{"formula": "LuScAs₂O₈", "sg": "I4̄m2", "case": "strained +1.5% in shear between [001] and [100]", "xc": "r²SCAN", "remark": "doubtful: two programs disagree under PBEsol", "min. As–1NN distance [angstrom]": 1.679, "longest As bond length in the first coordination shell [angstrom]": 1.691}
{"formula": "Sn₇GeAs₈Se₈", "sg": "P2", "xc": "r²SCAN+D3(BJ)", "min. As–1NN distance [angstrom]": 2.450, "longest As bond length in the first coordination shell [angstrom]": 2.661}
{"formula": "Al₃PAsSb", "sg": "Cm", "xc": "r²SCAN", "min. As–1NN distance [angstrom]": 2.462, "longest As bond length in the first coordination shell [angstrom]": 2.476}